crystal  space group  case  theory  remark  result
molybdenum (Mo)  Im$\bar{3}$m  foreign Bi atom on the (110) crystal face, Bi line density of one atom per 8.1 Å of ledge, unreconstructed vicinal (5 4 $\bar{1}$) face with ledges along [1$\bar{1}$1] and terraces 11.5 Å across  PBEsol  the same calculation in r2SCAN+rVV10 missed its lab check  step binding energy (most stable step site vs. most stable terrace site, positive if the step is favored) 0.57 eV; change in step line energy upon Bi segregation from the terrace to the step edge -71 meV/Å; log₁₀ of the step/terrace Boltzmann population ratio per site at 25 °C (lowest-energy site of each, dilute limit) 9.7; log₁₀ of the step/terrace Boltzmann population ratio per site at 200 °C (lowest-energy site of each, dilute limit) 6.1; log₁₀ of the step/terrace Boltzmann population ratio per site at 400 °C (lowest-energy site of each, dilute limit) 4.3
nickel monoaluminide (NiAl)  Pm$\bar{3}$m  C adatom on the (110) surface, C line density of one atom per 9.9 Å of ledge, unreconstructed vicinal (5 4 $\bar{1}$) face with ledges along [1$\bar{1}$1] and terraces 10.5 Å across  r²SCAN+rVV10 on rescaled PBEsol geometries  this method missed its lab check  step binding energy (most stable step site vs. most stable terrace site, positive if the step is favored) -0.14 eV; change in step line energy upon C segregation from the terrace to the step edge 15 meV/Å; log₁₀ of the step/terrace Boltzmann population ratio per site at 25 °C (lowest-energy site of each, dilute limit) -2.4; log₁₀ of the step/terrace Boltzmann population ratio per site at 200 °C (lowest-energy site of each, dilute limit) -1.5; log₁₀ of the step/terrace Boltzmann population ratio per site at 400 °C (lowest-energy site of each, dilute limit) -1.1
wolfram (W)  Im$\bar{3}$m  Cl adatom on the (110) surface, Cl line density of one atom per 8.2 Å of ledge, unreconstructed vicinal (5 4 $\bar{1}$) face with ledges along [1$\bar{1}$1] and terraces 11.6 Å across  PBEsol  the same calculation in r2SCAN+rVV10 missed its lab check  step binding energy (most stable step site vs. most stable terrace site, positive if the step is favored) 0.54 eV; change in step line energy upon Cl segregation from the terrace to the step edge -66 meV/Å; log₁₀ of the step/terrace Boltzmann population ratio per site at 25 °C (lowest-energy site of each, dilute limit) 9.2; log₁₀ of the step/terrace Boltzmann population ratio per site at 200 °C (lowest-energy site of each, dilute limit) 5.8; log₁₀ of the step/terrace Boltzmann population ratio per site at 400 °C (lowest-energy site of each, dilute limit) 4.1